DFT results

We ran mTASK on neutral interstitial hydrogen in copper cobalt chromium sulfide CuCoCr4S8 in F-43m, cubic (28 atoms/cell) and found that its DOS within ~0.4 eV of EF is 0.230 states/eV per atom, its spin polarization near the Fermi level is 83.74 %, its total magnetization of the cell is 27 μ_B and its maximum atom-resolved spin moment is 3.384 μ_B.
When cadmium incorporated on the gallium sublattice in MnIrPtGa intermetallic in I-4m2, tetragonal (substituted fraction x = 1/8) is calculated with DFT-r2SCAN, the DOS within ~0.4 eV of EF is 0.243 states/eV per atom, the spin polarization near the Fermi level is -4.06 %, the total magnetization of the cell is 0.153 μ_B and the maximum atom-resolved spin moment is 3.982 μ_B.